Simulation summary

formula	space group	system	method	remark	isotropic ¹⁷O hyperfine coupling a [MHz]	axial ¹⁷O hyperfine coupling b (A∥ = a + 2b) [MHz]	quadrupole coupling eQVzz/h of ¹⁷O [MHz]	net spin on the atom (in its Voronoi cell) [electrons]
baddeleyite-type hafnium(IV) oxide	-	S incorporated on the O sublattice, charge +1, spin 1/2, on the O site with 3 Hf at a mean 2.08 Å, about C1 symmetry, nucleus: O with 3 Hf at 2.06 to 2.15 Å, 3.0 Å from the atom with the most spin	PBEsol on HSE06 geometries	this charge is never the stable one	-5.11	-4.38	1.59	0.031
α-quartz silicon(IV) oxide	No. 154	Si interstitial, charge +1, spin 1/2, about C1 symmetry, nucleus: O with 2 Si at 1.61 to 1.63 Å, part of the defect, 5.36 Å from the atom with the most spin	PBEsol on HSE06 geometries	the state is in doubt	-0.16	-0.14	-4.51	0.001